Crystal  Symmetry  measured  Functional  Formation enthalpy [eV atom⁻¹]
rock-salt PbSe  Fm-3m, cubic  formation enthalpy = -102.93 kJ/mol  r²SCAN+rVV10  -0.67
In8As2Se9  P3, trigonal  -  r²SCAN+rVV10  -0.56
Pd4Mo3  R-3, rhombohedral  -  DFT (r2SCAN)  0.04
SnPbZn12Nd4Ge4  Pm, monoclinic  -  DFT (r2SCAN)  -0.41
HgAgBa4GeAs  P4/mmm, tetragonal  -  r²SCAN+rVV10  -0.76
IrPtO2  R-3m, rhombohedral  -  SCAN  -0.46
CaMnNCl  Pmmn  -  DFT (r2SCAN)  -1.52
Al8Ca12Sb15As  Pm, monoclinic  -  DFT (r2SCAN)  -0.87
Ba2Sn  Fm-3m  -  DFT (r2SCAN)  -0.72
Hf2MgN3  P-3m1, trigonal  -  DFT (r2SCAN)  -1.74
CrGaF6  R32, rhombohedral  -  r²SCAN+U  -2.98
Ga4CdON4  R3m, rhombohedral  -  DFT (r2SCAN)  -0.73